Relaxed structures from a DFT study of Be on B's site next to C on N's site in BN (F-43m)

They can include metastable forms, forms that only their symmetry keeps from distorting, and reference structures, such as a clean host or a free molecule. Many lattices were held, and may come from another functional. Learned potentials proposed many of the starting structures, and made any amorphous part.

A supercell with the defect (47 B, 1 Be, 1 C and 47 N atoms, charge -1, net moment 1 μB), relaxed in r2SCAN:
96
Lattice="7.2196 -3.6098 3.6098 7.2196 -1.8049 -5.4147 0 9.0245 -1.8049" pbc="T T T"
N 6.319 6.315 -6.316
B 7.217 -1.803 -5.412
B 7.218 1.801 -5.41
B 9.024 3.595 -5.409
B 7.227 5.41 -5.421
B 5.412 7.217 -5.414
N 8.12 -0.901 -4.506
N 6.317 0.9 -4.509
N 9.926 0.886 -4.497
N 8.112 2.701 -4.499
N 11.731 2.687 -4.495
N 6.332 4.509 -4.526
N 9.911 4.512 -4.496
N 4.513 6.317 -4.515
B 10.806 -3.601 -3.602
B 9.023 -1.803 -3.612
B 7.218 -0.001 -3.608
B 10.827 -0.006 -3.603
B 5.415 1.805 -3.612
B 9.022 1.799 -3.605
B 12.63 1.799 -3.606
B 3.632 3.612 -3.609
B 7.217 3.604 -3.609
B 10.826 3.608 -3.613
B 5.421 5.401 -3.614
B 9.019 5.411 -3.608
B 3.594 7.229 -3.615
N 4.571 4.467 -2.754
N 2.667 6.378 -2.754
N 8.126 -2.706 -2.711
N 11.733 -2.69 -2.69
N 6.318 -0.902 -2.709
N 9.929 -0.904 -2.702
N 13.542 -0.903 -2.707
N 4.513 0.907 -2.713
N 8.125 0.897 -2.703
N 11.735 0.895 -2.702
N 2.711 2.71 -2.703
N 6.325 2.693 -2.709
N 9.926 2.705 -2.706
N 8.117 4.512 -2.707
N 6.333 6.319 -2.727
Be 3.562 5.363 -1.858
B 12.632 -3.609 -1.805
B 7.223 -1.809 -1.809
B 10.832 -1.801 -1.801
B 5.409 0.005 -1.809
B 9.029 0.001 -1.799
B 12.639 -0.003 -1.805
B 3.608 1.81 -1.804
B 7.219 1.804 -1.808
B 10.831 1.805 -1.8
B 1.806 3.611 -1.784
B 5.417 3.608 -1.819
B 9.019 3.613 -1.808
B 7.211 5.415 -1.806
B 1.805 7.227 -1.822
N 11.731 -4.512 -0.904
N 9.925 -2.703 -0.902
N 4.513 -0.884 -0.923
N 8.127 -0.899 -0.902
N 11.735 -0.91 -0.909
N 2.705 0.904 -0.903
N 6.32 0.904 -0.903
N 9.934 0.905 -0.9
N 0.895 2.697 -0.898
N 4.511 2.705 -0.902
N 8.117 2.706 -0.914
N 6.329 4.495 -0.904
N 9.923 4.527 -0.918
N 0.908 6.317 -0.907
N 2.666 4.466 -0.842
C 4.603 6.412 -0.81
B 10.824 -3.604 -0.005
B 5.418 -1.797 -0.029
B 9.025 -1.799 0.003
B 3.608 -0.003 -0.001
B 7.228 0.009 0.003
B 1.801 1.802 0.005
B 5.413 1.807 -0.001
B 9.028 1.827 -0.001
B 3.594 3.606 0.009
B 7.218 3.61 -0.007
B 5.415 5.386 0.006
N 8.119 -2.703 0.901
N 2.692 -0.885 0.902
N 6.336 -0.883 0.903
N 4.514 0.901 0.904
N 8.132 0.91 0.906
N 6.319 2.705 0.903
N 8.11 4.525 0.9
B 9.017 -3.605 1.801
B 7.213 -1.805 1.808
B 5.416 0 1.806
B 7.227 1.807 1.805
N 6.328 -2.706 2.724

A supercell with the defect (47 B, 1 Be, 1 C and 47 N atoms, charge -1, net moment 1 μB), relaxed in HSE06:
96
Lattice="7.2196 -3.6098 3.6098 7.2196 -1.8049 -5.4147 0 9.0245 -1.8049" pbc="T T T"
N 6.319 6.315 -6.316
B 7.218 -1.802 -5.412
B 7.217 1.801 -5.411
B 9.023 3.595 -5.408
B 7.227 5.41 -5.421
B 5.412 7.217 -5.414
N 8.12 -0.901 -4.506
N 6.317 0.9 -4.51
N 9.926 0.885 -4.497
N 8.112 2.701 -4.499
N 11.731 2.686 -4.495
N 6.332 4.509 -4.526
N 9.91 4.512 -4.495
N 4.513 6.317 -4.515
B 10.804 -3.597 -3.599
B 9.023 -1.802 -3.612
B 7.218 -0.001 -3.608
B 10.828 -0.007 -3.603
B 5.415 1.805 -3.612
B 9.022 1.8 -3.605
B 12.63 1.799 -3.605
B 3.632 3.611 -3.609
B 7.216 3.604 -3.609
B 10.826 3.608 -3.613
B 5.422 5.401 -3.614
B 9.019 5.412 -3.607
B 3.595 7.229 -3.616
N 4.572 4.465 -2.755
N 2.666 6.379 -2.756
N 8.126 -2.706 -2.711
N 11.732 -2.69 -2.69
N 6.318 -0.901 -2.71
N 9.929 -0.904 -2.702
N 13.542 -0.903 -2.707
N 4.512 0.907 -2.713
N 8.125 0.897 -2.703
N 11.735 0.895 -2.702
N 2.711 2.71 -2.703
N 6.325 2.693 -2.709
N 9.926 2.705 -2.706
N 8.117 4.512 -2.706
N 6.333 6.319 -2.727
Be 3.561 5.362 -1.858
B 12.631 -3.61 -1.806
B 7.223 -1.808 -1.809
B 10.832 -1.801 -1.801
B 5.41 0.006 -1.81
B 9.03 0.002 -1.799
B 12.639 -0.003 -1.805
B 3.609 1.81 -1.804
B 7.219 1.803 -1.808
B 10.831 1.805 -1.801
B 1.805 3.61 -1.784
B 5.418 3.606 -1.819
B 9.02 3.613 -1.808
B 7.211 5.415 -1.806
B 1.804 7.228 -1.821
N 11.731 -4.512 -0.903
N 9.925 -2.703 -0.902
N 4.513 -0.884 -0.923
N 8.127 -0.899 -0.902
N 11.735 -0.91 -0.909
N 2.705 0.904 -0.903
N 6.32 0.905 -0.903
N 9.934 0.905 -0.9
N 0.894 2.697 -0.898
N 4.511 2.705 -0.902
N 8.117 2.705 -0.914
N 6.329 4.495 -0.903
N 9.924 4.527 -0.918
N 0.908 6.317 -0.907
N 2.664 4.465 -0.841
C 4.605 6.414 -0.808
B 10.824 -3.604 -0.005
B 5.422 -1.793 -0.031
B 9.025 -1.799 0.003
B 3.608 -0.003 -0.002
B 7.229 0.01 0.003
B 1.801 1.802 0.005
B 5.413 1.806 -0.001
B 9.028 1.826 -0.002
B 3.594 3.605 0.009
B 7.219 3.609 -0.007
B 5.419 5.384 0.01
N 8.119 -2.703 0.901
N 2.692 -0.885 0.902
N 6.336 -0.884 0.902
N 4.514 0.901 0.904
N 8.132 0.91 0.905
N 6.319 2.704 0.903
N 8.111 4.525 0.9
B 9.018 -3.605 1.801
B 7.213 -1.805 1.808
B 5.416 0 1.806
B 7.226 1.807 1.805
N 6.327 -2.707 2.724

A supercell with the defect (47 B, 1 Be, 1 C and 47 N atoms, charge -1, net moment 1 μB), relaxed in PBEsol:
96
Lattice="7.2196 -3.6098 3.6098 7.2196 -1.8049 -5.4147 0 9.0245 -1.8049" pbc="T T T"
N 6.319 6.315 -6.316
B 7.217 -1.803 -5.412
B 7.217 1.802 -5.411
B 9.023 3.596 -5.408
B 7.227 5.41 -5.421
B 5.412 7.217 -5.414
N 8.12 -0.901 -4.507
N 6.317 0.9 -4.51
N 9.926 0.885 -4.496
N 8.112 2.701 -4.499
N 11.731 2.686 -4.494
N 6.332 4.509 -4.526
N 9.91 4.512 -4.495
N 4.513 6.317 -4.515
B 10.805 -3.601 -3.601
B 9.023 -1.802 -3.612
B 7.218 -0.001 -3.608
B 10.828 -0.007 -3.603
B 5.414 1.805 -3.612
B 9.022 1.8 -3.605
B 12.631 1.798 -3.605
B 3.631 3.612 -3.609
B 7.216 3.605 -3.609
B 10.826 3.608 -3.613
B 5.421 5.402 -3.614
B 9.018 5.412 -3.607
B 3.596 7.23 -3.616
N 4.573 4.466 -2.755
N 2.667 6.381 -2.755
N 8.126 -2.706 -2.711
N 11.732 -2.69 -2.69
N 6.318 -0.901 -2.71
N 9.929 -0.904 -2.702
N 13.542 -0.903 -2.708
N 4.512 0.908 -2.713
N 8.125 0.897 -2.703
N 11.735 0.895 -2.702
N 2.711 2.71 -2.703
N 6.325 2.692 -2.709
N 9.926 2.705 -2.706
N 8.116 4.512 -2.706
N 6.333 6.319 -2.727
Be 3.57 5.369 -1.852
B 12.631 -3.609 -1.806
B 7.223 -1.808 -1.81
B 10.831 -1.801 -1.801
B 5.41 0.006 -1.81
B 9.03 0.002 -1.799
B 12.639 -0.003 -1.805
B 3.609 1.81 -1.804
B 7.22 1.803 -1.808
B 10.831 1.805 -1.801
B 1.806 3.611 -1.786
B 5.418 3.607 -1.818
B 9.02 3.613 -1.808
B 7.21 5.415 -1.805
B 1.805 7.228 -1.821
N 11.731 -4.512 -0.904
N 9.925 -2.702 -0.902
N 4.513 -0.884 -0.923
N 8.127 -0.899 -0.902
N 11.735 -0.91 -0.909
N 2.705 0.904 -0.903
N 6.32 0.904 -0.903
N 9.934 0.905 -0.899
N 0.895 2.697 -0.898
N 4.512 2.705 -0.901
N 8.118 2.705 -0.913
N 6.329 4.495 -0.903
N 9.924 4.528 -0.919
N 0.909 6.317 -0.907
N 2.665 4.465 -0.839
C 4.6 6.41 -0.812
B 10.824 -3.604 -0.006
B 5.418 -1.797 -0.031
B 9.024 -1.799 0.004
B 3.608 -0.003 -0.001
B 7.228 0.009 0.002
B 1.801 1.802 0.005
B 5.413 1.806 -0.001
B 9.029 1.825 -0.001
B 3.595 3.604 0.01
B 7.219 3.609 -0.006
B 5.414 5.384 0.006
N 8.118 -2.703 0.901
N 2.692 -0.885 0.902
N 6.335 -0.884 0.903
N 4.514 0.9 0.904
N 8.132 0.909 0.906
N 6.32 2.704 0.903
N 8.11 4.525 0.9
B 9.018 -3.605 1.801
B 7.212 -1.806 1.807
B 5.416 -0.001 1.806
B 7.227 1.807 1.805
N 6.327 -2.706 2.723

A supercell with the defect (47 B, 1 Be, 1 C and 47 N atoms, charge -1, net moment 1 μB), relaxed in RPBE:
96
Lattice="7.2196 -3.6098 3.6098 7.2196 -1.8049 -5.4147 0 9.0245 -1.8049" pbc="T T T"
N 6.319 6.315 -6.316
B 7.217 -1.803 -5.412
B 7.218 1.802 -5.411
B 9.024 3.596 -5.408
B 7.227 5.41 -5.421
B 5.412 7.217 -5.414
N 8.12 -0.901 -4.507
N 6.317 0.9 -4.51
N 9.926 0.885 -4.497
N 8.112 2.701 -4.499
N 11.731 2.686 -4.495
N 6.332 4.509 -4.526
N 9.911 4.512 -4.496
N 4.513 6.317 -4.515
B 10.806 -3.602 -3.603
B 9.023 -1.802 -3.612
B 7.218 -0.001 -3.608
B 10.828 -0.007 -3.603
B 5.415 1.805 -3.612
B 9.022 1.8 -3.605
B 12.631 1.799 -3.605
B 3.631 3.612 -3.608
B 7.216 3.605 -3.609
B 10.826 3.608 -3.614
B 5.421 5.402 -3.614
B 9.019 5.412 -3.607
B 3.595 7.229 -3.615
N 4.571 4.467 -2.753
N 2.668 6.379 -2.753
N 8.126 -2.706 -2.711
N 11.732 -2.69 -2.69
N 6.318 -0.901 -2.709
N 9.929 -0.904 -2.702
N 13.542 -0.903 -2.708
N 4.512 0.908 -2.713
N 8.125 0.897 -2.703
N 11.735 0.895 -2.702
N 2.711 2.711 -2.703
N 6.325 2.693 -2.709
N 9.926 2.705 -2.706
N 8.117 4.512 -2.706
N 6.333 6.319 -2.726
Be 3.569 5.369 -1.852
B 12.631 -3.61 -1.807
B 7.223 -1.808 -1.809
B 10.831 -1.801 -1.801
B 5.41 0.005 -1.81
B 9.03 0.002 -1.799
B 12.639 -0.003 -1.805
B 3.609 1.81 -1.804
B 7.22 1.803 -1.808
B 10.831 1.805 -1.8
B 1.807 3.611 -1.785
B 5.418 3.607 -1.818
B 9.02 3.613 -1.808
B 7.21 5.415 -1.805
B 1.805 7.228 -1.821
N 11.731 -4.512 -0.904
N 9.925 -2.702 -0.902
N 4.513 -0.884 -0.923
N 8.127 -0.899 -0.902
N 11.735 -0.91 -0.909
N 2.705 0.904 -0.903
N 6.32 0.904 -0.903
N 9.934 0.905 -0.899
N 0.895 2.698 -0.898
N 4.512 2.705 -0.901
N 8.118 2.705 -0.913
N 6.328 4.495 -0.903
N 9.924 4.527 -0.918
N 0.909 6.317 -0.907
N 2.667 4.467 -0.841
C 4.599 6.409 -0.813
B 10.824 -3.604 -0.006
B 5.417 -1.798 -0.03
B 9.024 -1.799 0.004
B 3.608 -0.003 -0.001
B 7.228 0.009 0.002
B 1.801 1.802 0.005
B 5.413 1.806 -0.001
B 9.03 1.825 0
B 3.595 3.605 0.009
B 7.219 3.609 -0.006
B 5.413 5.385 0.005
N 8.118 -2.703 0.901
N 2.692 -0.885 0.902
N 6.335 -0.884 0.903
N 4.514 0.9 0.903
N 8.132 0.909 0.906
N 6.32 2.704 0.903
N 8.11 4.524 0.9
B 9.018 -3.605 1.801
B 7.212 -1.806 1.807
B 5.416 -0.001 1.806
B 7.227 1.807 1.805
N 6.327 -2.706 2.723
